RbInAs2O7 (P-1): calculated and measured properties

Density. Calculations give 4.42 g/cm³ with DFT (r2SCAN). In the lab it is 4.47 g/cm³ (triclinic, single crystal, calculated from unit cell, X-ray).